Task: estimate the r2SCAN result for Ga for Si in plane 4 (site 4, with 4 Si as neighbours) at a contact of amorphous Ti0.50Si0.50 on Si, sample 9.
Answer: V_doped − V_undoped 0.00712 Å³, residual energy (dopant removed) 0.00095 eV and abs(ΔV) remaining after removal of the dopant 0.14 Å³

Task: estimate the r2SCAN result for substitutional B on Si site 2 of plane 3, with 4 Si nearest neighbors, in sample 22 of an amorphous Ti₀.₅₀Si₀.₅₀ contact to Si.
Answer: V_doped − V_undoped -10.3 Å³, residual energy (dopant removed) 0.0010 eV and abs(ΔV) remaining after removal of the dopant 0.016 Å³

Task: estimate the r2SCAN result for the Si-site selenium dopant surrounded by 4 Ti and 2 Ge within amorphous Ti₀.₅₀(Si,Ge)0.50 in contact with Si₀.₅Ge₀.₅ (site 4, sample 14).
Answer: V_doped − V_undoped 5.37 Å³, residual energy (dopant removed) 0.00085 eV and abs(ΔV) remaining after removal of the dopant 0.013 Å³

Task: estimate the r2SCAN result for substitutional Ga on Ge site 4, coordinated by 3 Ti, 2 Ge and 1 Si, in atomic layer 1 of the Si₀.₅Ge₀.₅/amorphous Ti₀.₅₀(Si,Ge)0.50 interface (sample 9).
Answer: V_doped − V_undoped -2.62 Å³, residual energy (dopant removed) 0.0014 eV and abs(ΔV) remaining after removal of the dopant 0.10 Å³

Q: What does r2SCAN give for Se for Si in the film (site 3, with 6 Ti and 1 Si as neighbours) at a contact of amorphous Ti0.50Si0.50 on Si, wide sample 8?
A: The V_doped − V_undoped is 2.29 Å³, the residual energy (dopant removed) is 0.00016 eV and the abs(ΔV) remaining after removal of the dopant is 0.31 Å³.

Task: estimate the r2SCAN result for the arsenic impurity occupying germanium site 12, surrounded by 7 Ti, in an amorphous Ti₀.₅₀Ge₀.₅₀ contact layer on germanium (sample 2).
Answer: V_doped − V_undoped -0.292 Å³, residual energy (dopant removed) 0.00045 eV and abs(ΔV) remaining after removal of the dopant 0.17 Å³

Task: estimate the r2SCAN result for Sn substituting for Si in atomic plane 2 of the interface between amorphous Ti₀.₅₀(Si,Ge)0.50 and Si₀.₅Ge₀.₅ (site 1, coordinated by 1 Ge and 3 Si, sample 13).
Answer: V_doped − V_undoped 7.38 Å³, residual energy (dopant removed) 0.00048 eV and abs(ΔV) remaining after removal of the dopant 0.029 Å³

Q: What does r2SCAN give for antimony replacing silicon at site 2 (surrounded by 1 Ti and 4 Si) in atomic plane 2 of sample 7 of an amorphous Ti₀.₅₀Si₀.₅₀ contact on silicon?
A: The V_doped − V_undoped is 9.56 Å³, the residual energy (dopant removed) is 0.013 eV and the abs(ΔV) remaining after removal of the dopant is 2.0 Å³.

Q: What does r2SCAN give for substitutional B on Si site 3 (2 Ti, 2 Ge and 2 Si neighbors) in plane 1 of the amorphous Ti₀.₃₃(Si,Ge)0.67/Si₀.₅Ge₀.₅ interface (sample 4)?
A: The V_doped − V_undoped is -9.79 Å³, the residual energy (dopant removed) is 0.00046 eV and the abs(ΔV) remaining after removal of the dopant is 0.082 Å³.

Q: What does r2SCAN give for Sn for Ge in plane 3 (site 4, with 4 Si as neighbours) at a contact of amorphous Ni0.50(Si,Ge)0.50 on Si0.5Ge0.5, sample 2?
A: The V_doped − V_undoped is 6.22 Å³, the residual energy (dopant removed) is -0.0031 eV and the abs(ΔV) remaining after removal of the dopant is 0.30 Å³.

Task: estimate the r2SCAN result for phosphorus replacing silicon at site 1 (surrounded by 1 Ti and 4 Si) in atomic plane 2 of sample 7 of an amorphous Ti₀.₅₀Si₀.₅₀ contact on silicon.
Answer: V_doped − V_undoped -2.27 Å³, residual energy (dopant removed) 0.00032 eV and abs(ΔV) remaining after removal of the dopant 0.11 Å³

Q: What does r2SCAN give for S for Si in plane 2 (site 1, with 1 Ti and 4 Si as neighbours) at a contact of amorphous Ti0.50Si0.50 on Si, sample 11?
A: The V_doped − V_undoped is 6.16 Å³, the residual energy (dopant removed) is 0.00089 eV and the abs(ΔV) remaining after removal of the dopant is 0.064 Å³.

Q: What does r2SCAN give for substitutional As on Si site 1 of plane 2, with 4 Si nearest neighbors, in sample 15 of an amorphous Ti₀.₅₀Si₀.₅₀ contact to Si?
A: The V_doped − V_undoped is 2.39 Å³, the residual energy (dopant removed) is 0.00031 eV and the abs(ΔV) remaining after removal of the dopant is 0.082 Å³.

Task: estimate the r2SCAN result for Sb substituting for Si in atomic plane 5 of the interface between amorphous Ti₀.₃₃(Si,Ge)0.67 and Si₀.₅Ge₀.₅ (site 1, coordinated by 1 Ge and 3 Si, sample 4).
Answer: V_doped − V_undoped 9.18 Å³, residual energy (dopant removed) 0.00054 eV and abs(ΔV) remaining after removal of the dopant 0.037 Å³

Q: What does r2SCAN give for B for Ge in the film (site 11, with 5 Ni and 2 Ge as neighbours) at a contact of amorphous Ni0.50Ge0.50 on Ge, sample 2?
A: The V_doped − V_undoped is -21.9 Å³, the residual energy (dopant removed) is 0.0022 eV and the abs(ΔV) remaining after removal of the dopant is 0.63 Å³.

Q: What does r2SCAN give for substitutional Sb on Si site 3 of plane 3, with 4 Si nearest neighbors, in sample 4 of an amorphous Ni₀.₅₀Si₀.₅₀ contact to Si?
A: The V_doped − V_undoped is 8.53 Å³, the residual energy (dopant removed) is 0.00079 eV and the abs(ΔV) remaining after removal of the dopant is 0.060 Å³.